Simulation summary

CrRhGeO$_6$ [P4$_2$nm] by r2SCAN+U (remark: may be too low, without LO-TO splitting) => maximum phonon frequency 783 1/cm
HgGa$_4$As$_4$Se [R3m], hole-type charge carriers by r2SCAN+SOC (remark: The undoped crystal's own electrons and holes change the coefficient by 10 μV/K or more up to 10¹⁸ per cm³ at 600 K and up to 10¹⁹ at 900 K, and the second set's often at heavier doping and lower temperature too. Those values, of which some even have their sign reversed, hang on the gap, and on giving electrons and holes the same relaxation time. r2SCAN usually makes a gap too narrow. HSE06 gives these bands a gap of 0.90 eV) => thermoelectric power (TEP) at 600 K with doping of 1e+18 per cubic centimetre 481 μV K⁻¹, thermoelectric power (TEP) at 600 K with doping of 1e+19 per cubic centimetre 320 μV K⁻¹, thermoelectric power (TEP) at 600 K with doping of 1e+20 per cubic centimetre 160 μV K⁻¹, thermoelectric power (TEP) at 600 K with doping of 1e+21 per cubic centimetre 65 μV K⁻¹
BaSrMgAs$_2$ [Cmc2$_1$] by r2SCAN+rVV10 and r2SCAN => largest thickness-shear coupling k² 9.6 %, maximum e$_{31}$,f of a clamped film 0.80 C/m², maximum energy harvesting figure of merit 4.6 GPa
Cu$_2$AlBS$_4$ [I$\bar{4}$] by DFT-r2SCAN => highest LO frequency of the IR-active modes 631 1/cm
SbS2 [C2/m], holes by HSE06+SOC => peak τ-scaled power factor σS²/τ at 300 K 29 ×10¹⁰ W/(m K² s), peak τ-scaled power factor σS²/τ at 600 K 63 ×10¹⁰ W/(m K² s), peak τ-scaled power factor σS²/τ at 900 K 82 ×10¹⁰ W/(m K² s)
SrNbO2N [Ima2], holes by r2SCAN+SOC => peak τ-scaled power factor σS²/τ at 300 K 24 ×10¹⁰ W/(m K² s), peak τ-scaled power factor σS²/τ at 600 K 46 ×10¹⁰ W/(m K² s), peak τ-scaled power factor σS²/τ at 900 K 60 ×10¹⁰ W/(m K² s)
NASICON-type LiTi$_2$(PO$_4$)$_3$ by DFT-r2SCAN => conduction-band Fröhlich electron–phonon coupling constant 10.0, Fröhlich α (holes) 4.07, h⁺ polaron binding energy 378 meV, m$_{pol}$ (holes) 6.2 m_e, mean LO phonon frequency ω$_{LO}$ 88 meV
hexagonal close-packed Ti by DFT-r2SCAN => average second-order on-site IFC of Ti atoms 112 N/m